Relaxed structures from a DFT study of RuCp2 adsorbed on fluorinated bixbyite In2O3(111), with 10.1 F per nm²

They can include metastable forms and reference structures, such as a clean host or a free molecule. Learned potentials proposed many of the starting structures, and made any amorphous part.

A slab (C10F18H10In48O63Ru), relaxed in r2SCAN+rVV10 with the first 40 atoms held:
150
Lattice="14.3236 0 0 -7.1618 12.4046 0 0 0 30" pbc="T T F"
O -0.072 6.263 5
O 1.769 9.211 5
O -1.705 9.331 5
O 3.417 6.011 5.369
O -3.668 6.436 5.37
O 0.243 12.359 5.369
O 10.505 0.03 5.508
O 8.788 2.981 5.468
O 1.933 3.287 5.507
O 5.347 3.3 5.468
O 7.343 6.12 5.468
O 9.039 9.083 5.508
In -0.003 8.268 5.784
In 6.966 1.944 5.857
In 9.152 5.06 5.857
In 5.36 5.396 5.857
In -1.804 5.543 5.966
In 3.259 8.071 5.965
In -1.462 11.191 5.966
In 10.611 2.016 6.104
In 3.6 2.203 6.105
In 1.517 5.307 6.093
In 7.268 8.181 6.105
In -3.327 8.433 6.094
In 1.802 11.065 6.093
In 0.326 2.225 6.333
In -5.4 11.005 6.333
In 5.066 11.575 6.333
O 1.904 0.682 6.372
O 12.775 1.308 6.37
O 6.798 10.41 6.373
O 5.116 0.781 6.595
O 11.085 4.04 6.595
O 5.277 7.579 6.595
O -0.346 4.232 6.854
O 3.665 9.989 6.854
O -3.326 10.585 6.854
O 1.596 7.308 7.069
O -1.633 7.364 7.07
O 0.03 10.133 7.069
O 7.247 2.198 7.917
O 5.434 5.052 7.935
O 8.794 5.148 7.925
O 10.557 1.81 8.212
O 3.436 2.37 8.216
O 7.464 8.171 8.239
O 1.905 4.917 8.356
O -3.93 8.281 8.361
O 1.979 11.612 8.351
O 0.316 1.993 8.506
O -5.602 11.146 8.492
O 5.312 11.675 8.469
In 5.36 1.285 8.731
In 12.585 1.347 8.782
In 10.511 4.031 8.76
In 5.614 7.084 8.808
In 6.871 10.197 8.829
In 2.06 0.841 8.864
In 7.159 4.074 8.949
In 0.011 4.181 8.98
In -3.575 10.279 8.985
In 3.562 10.321 8.973
In 8.741 1.152 9.098
In 3.772 4.298 9.116
In 1.756 6.996 9.122
In -2.077 7.39 9.126
In 0.255 10.481 9.145
In 8.922 6.933 9.153
O 5.194 9.049 9.529
O -3.222 12.321 9.497
O -1.944 3.395 9.551
O -0.296 6.316 9.577
O -1.574 9.47 9.6
O 6.853 0.112 9.665
O 3.799 6.481 9.738
O 1.835 9.064 9.723
O 10.782 5.911 9.774
O 5.479 3.089 9.889
O 8.912 3.228 9.948
O 7.076 5.883 9.984
O 12.788 0.931 10.889
O 1.837 0.864 10.998
O 7.191 10.465 10.954
O 3.739 10.787 11.047
O 0.158 4.027 11.126
O -3.826 10.144 11.141
O 9.101 0.824 11.166
O 3.281 4.133 11.183
O 8.797 7.522 11.205
F 1.702 6.336 11.281
O -2.058 7.447 11.522
F 5.791 7.376 11.62
O 0.177 10.612 11.563
In -1.582 2.942 11.68
In -3.612 12.229 11.686
In 0.128 0.025 11.836
In -0.387 6.139 11.755
In -1.654 9.459 11.787
In 5.341 9.484 11.753
In 7.146 0.251 11.851
In 4.923 3.067 11.947
In 3.764 6.39 11.915
In 2.012 9.613 11.923
O 5.22 1.044 12.047
In 10.509 6.445 11.966
In 10.939 0.188 12.082
In 9.135 2.894 12.07
F 7.038 3.514 12.052
In 7.389 5.918 12.087
F 0.316 8.16 12.161
In 8.771 9.373 12.162
F -2.17 4.938 12.359
O 9.243 4.93 12.435
In 1.701 3.733 12.527
O 3.589 8.405 12.455
O 11.051 2.211 12.634
F 5.324 5.102 12.638
F 0.111 2.037 12.928
F -2.239 11.052 12.997
F -5.422 11.437 13.007
F 5.581 11.672 12.984
F 6.932 9.246 13.189
F 7.941 1.522 13.349
F 3.165 2.47 13.274
F -4.099 8.241 13.289
F 2.465 11.316 13.257
F 0.269 5.055 13.461
F 2.818 5.339 13.489
F 7.399 6.617 13.92
C -1.215 8.875 14.725
H -2.265 9.129 14.672
H -0.181 10.873 14.711
C -0.112 9.797 14.771
H -1.25 6.634 14.909
C -0.68 7.551 14.877
C 1.092 9.037 14.929
C 0.74 7.652 14.997
H 2.089 9.445 15.014
H 1.427 6.825 15.086
Ru -0.204 8.712 16.653
H -2.586 9.291 18.238
C -1.534 9.072 18.342
H -0.586 11.1 18.292
C -0.475 10.03 18.368
H -1.497 6.837 18.474
C -0.957 7.771 18.465
C 0.757 9.321 18.506
C 0.459 7.924 18.566
H 1.74 9.761 18.551
H 1.179 7.127 18.666

A slab (C10F18H10In48O63Ru), relaxed in r2SCAN+rVV10 with the first 40 atoms held:
150
Lattice="14.3236 0 0 -7.1618 12.4046 0 0 0 30" pbc="T T F"
O -0.072 6.263 5
O 1.769 9.211 5
O -1.705 9.331 5
O 3.417 6.011 5.369
O -3.668 6.436 5.37
O 0.243 12.359 5.369
O 10.505 0.03 5.508
O 8.788 2.981 5.468
O 1.933 3.287 5.507
O 5.347 3.3 5.468
O 7.343 6.12 5.468
O 9.039 9.083 5.508
In -0.003 8.268 5.784
In 6.966 1.944 5.857
In 9.152 5.06 5.857
In 5.36 5.396 5.857
In -1.804 5.543 5.966
In 3.259 8.071 5.965
In -1.462 11.191 5.966
In 10.611 2.016 6.104
In 3.6 2.203 6.105
In 1.517 5.307 6.093
In 7.268 8.181 6.105
In -3.327 8.433 6.094
In 1.802 11.065 6.093
In 0.326 2.225 6.333
In -5.4 11.005 6.333
In 5.066 11.575 6.333
O 1.904 0.682 6.372
O 12.775 1.308 6.37
O 6.798 10.41 6.373
O 5.116 0.781 6.595
O 11.085 4.04 6.595
O 5.277 7.579 6.595
O -0.346 4.232 6.854
O 3.665 9.989 6.854
O -3.326 10.585 6.854
O 1.596 7.308 7.069
O -1.633 7.364 7.07
O 0.03 10.133 7.069
O 7.236 2.202 7.923
O 5.428 5.046 7.944
O 8.796 5.146 7.925
O 10.555 1.811 8.21
O 3.44 2.376 8.22
O 7.463 8.175 8.236
O 1.979 11.605 8.348
O 1.914 4.908 8.38
O -3.929 8.286 8.361
O 0.31 2.001 8.503
O -5.607 11.141 8.486
O 5.311 11.678 8.469
In 2.055 0.84 8.845
In 5.355 1.292 8.751
In 12.582 1.349 8.779
In 10.511 4.035 8.755
In 5.613 7.084 8.809
In 6.866 10.195 8.826
In 7.149 4.071 8.968
In 0.01 4.187 8.986
In -3.585 10.292 8.977
In 3.561 10.323 8.974
In 8.736 1.15 9.088
In 8.927 6.938 9.142
In 1.769 6.985 9.117
In -2.069 7.39 9.119
In 0.253 10.477 9.139
In 3.784 4.281 9.163
O 5.185 9.05 9.518
O -3.232 12.33 9.499
O -1.945 3.403 9.551
O -0.281 6.332 9.598
O -1.591 9.476 9.569
O 6.853 0.1 9.66
O 1.818 9.047 9.735
O 10.793 5.919 9.774
O 3.802 6.471 9.754
O 5.48 3.083 9.943
O 8.919 3.23 9.941
O 7.094 5.9 9.969
O 12.757 0.934 10.884
O 1.791 0.842 10.956
O 7.185 10.463 10.956
O 9.099 0.813 11.144
O 0.151 4.051 11.136
O -3.825 10.181 11.146
O 3.727 10.773 11.051
O 3.318 4.127 11.246
O 8.82 7.542 11.2
F 1.702 6.439 11.324
O -2.025 7.473 11.515
O 0.158 10.562 11.539
F 5.834 7.43 11.592
In -1.6 2.953 11.677
In -1.721 9.498 11.739
In -3.642 12.275 11.7
In 0.099 0.029 11.826
In 7.155 0.212 11.845
In -0.363 6.179 11.79
In 5.341 9.498 11.76
In 3.772 6.393 11.923
In 1.998 9.569 11.919
O 5.229 1.013 12.031
F 7.077 3.563 12.017
In 10.535 6.46 11.957
In 10.913 0.181 12.074
In 9.138 2.907 12.055
In 4.972 3.058 12.066
In 7.422 5.956 12.063
In 8.776 9.391 12.166
F -2.15 4.962 12.367
O 9.266 4.951 12.434
In 1.684 3.718 12.519
F 0.294 8.165 12.547
O 3.598 8.398 12.465
O 11.036 2.21 12.636
F 5.386 5.194 12.559
F 0.048 2.032 12.919
F -5.426 11.461 13.004
F 5.555 11.661 12.977
F -2.21 11.008 13.051
F 2.959 2.239 13.159
F 6.951 9.262 13.204
F 2.39 11.292 13.223
F 7.951 1.524 13.3
F -4.056 8.263 13.258
F 0.314 5.102 13.472
F 2.881 5.265 13.513
F 7.412 6.612 13.928
H 4.371 3.904 14.381
C 5.206 3.28 14.69
H 6.874 4.791 14.857
H 4.244 1.285 15.097
C 6.498 3.798 15.075
C 5.095 1.937 15.215
C 7.175 2.768 15.783
C 6.318 1.628 15.867
H 8.174 2.833 16.184
H 6.562 0.689 16.337
Ru 5.361 3.33 16.864
H 3.108 5.134 17.256
C 3.864 4.601 17.814
H 5.564 6.058 17.861
C 5.167 5.091 18.13
H 2.88 2.637 18.255
C 3.746 3.275 18.331
C 5.86 4.065 18.842
C 4.982 2.942 18.967
H 6.869 4.124 19.217
H 5.213 2.009 19.457

A slab (C10F18H10In48O63Ru), relaxed in r2SCAN+rVV10 with the first 40 atoms held:
150
Lattice="14.3236 0 0 -7.1618 12.4046 0 0 0 30" pbc="T T F"
O -0.072 6.263 5
O 1.769 9.211 5
O -1.705 9.331 5
O 3.417 6.011 5.369
O -3.668 6.436 5.37
O 0.243 12.359 5.369
O 10.505 0.03 5.508
O 8.788 2.981 5.468
O 1.933 3.287 5.507
O 5.347 3.3 5.468
O 7.343 6.12 5.468
O 9.039 9.083 5.508
In -0.003 8.268 5.784
In 6.966 1.944 5.857
In 9.152 5.06 5.857
In 5.36 5.396 5.857
In -1.804 5.543 5.966
In 3.259 8.071 5.965
In -1.462 11.191 5.966
In 10.611 2.016 6.104
In 3.6 2.203 6.105
In 1.517 5.307 6.093
In 7.268 8.181 6.105
In -3.327 8.433 6.094
In 1.802 11.065 6.093
In 0.326 2.225 6.333
In -5.4 11.005 6.333
In 5.066 11.575 6.333
O 1.904 0.682 6.372
O 12.775 1.308 6.37
O 6.798 10.41 6.373
O 5.116 0.781 6.595
O 11.085 4.04 6.595
O 5.277 7.579 6.595
O -0.346 4.232 6.854
O 3.665 9.989 6.854
O -3.326 10.585 6.854
O 1.596 7.308 7.069
O -1.633 7.364 7.07
O 0.03 10.133 7.069
O 7.236 2.205 7.924
O 5.428 5.046 7.944
O 8.793 5.147 7.925
O 10.559 1.809 8.209
O 3.435 2.373 8.217
O 7.463 8.173 8.238
O 1.983 11.608 8.348
O 1.908 4.912 8.372
O -3.932 8.286 8.367
O 0.311 2 8.505
O -5.606 11.139 8.489
O 5.313 11.676 8.47
In 5.353 1.292 8.748
In 2.056 0.838 8.849
In 12.585 1.348 8.781
In 10.514 4.037 8.751
In 5.612 7.082 8.808
In 6.868 10.193 8.829
In 7.146 4.071 8.974
In 0.01 4.187 8.988
In -3.581 10.29 8.978
In 3.563 10.322 8.974
In 8.739 1.153 9.085
In 8.921 6.934 9.149
In 1.762 6.989 9.115
In -2.073 7.39 9.12
In 0.257 10.481 9.137
In 3.775 4.283 9.151
O 5.188 9.048 9.524
O -3.229 12.326 9.498
O -1.944 3.401 9.553
O -0.287 6.332 9.595
O -1.584 9.476 9.572
O 6.857 0.106 9.656
O 3.796 6.477 9.743
O 1.821 9.053 9.732
O 10.787 5.917 9.776
O 5.464 3.082 9.934
O 8.926 3.23 9.933
O 7.09 5.897 9.978
O 12.765 0.933 10.889
O 1.8 0.832 10.963
O 7.186 10.46 10.961
O 3.732 10.778 11.05
O 0.153 4.059 11.141
O 9.101 0.824 11.151
O 3.284 4.136 11.223
O 8.806 7.532 11.212
O -3.815 10.173 11.15
F 1.687 6.481 11.317
O -2.035 7.472 11.512
O 0.17 10.575 11.536
F 5.815 7.409 11.604
In -1.591 2.953 11.68
In -1.697 9.493 11.742
In -3.634 12.263 11.701
In 0.106 0.027 11.83
In 7.161 0.226 11.838
In -0.372 6.182 11.788
In 5.343 9.491 11.761
In 3.765 6.395 11.909
In 2.002 9.576 11.917
O 5.232 1.007 12.022
In 9.149 2.91 12.044
In 4.927 3.051 12.047
F 7.079 3.538 11.971
In 10.529 6.455 11.957
In 10.921 0.181 12.077
In 7.407 5.944 12.082
In 8.783 9.39 12.161
O 9.259 4.949 12.444
F -2.161 4.959 12.359
In 1.682 3.741 12.54
F 5.355 5.144 12.536
F 0.263 8.186 12.546
O 3.598 8.404 12.463
O 11.044 2.209 12.636
F 0.062 2.037 12.922
F -5.425 11.45 13.008
F 5.565 11.65 12.98
F 3.007 2.283 13.142
F -2.196 10.998 13.057
F 6.96 9.216 13.198
F 2.401 11.299 13.227
F 7.946 1.535 13.325
F -4.077 8.244 13.271
F 0.284 5.109 13.48
F 2.84 5.32 13.488
F 7.277 6.457 13.98
H 6.54 3.176 14.082
C 5.618 3.014 14.625
H 5.603 0.778 14.894
H 4.931 5.101 15.084
C 5.201 1.742 15.165
C 4.829 4.042 15.258
C 4.135 1.99 16.073
C 3.907 3.4 16.13
H 8.819 3.441 16.501
H 3.589 1.238 16.622
H 3.165 3.897 16.736
Ru 5.963 2.986 16.769
C 8.059 3.314 17.256
H 8.041 1.101 17.587
H 7.347 5.408 17.588
C 7.64 2.073 17.824
C 7.274 4.359 17.832
C 6.589 2.349 18.752
C 6.364 3.763 18.758
H 6.06 1.621 19.347
H 5.633 4.285 19.354
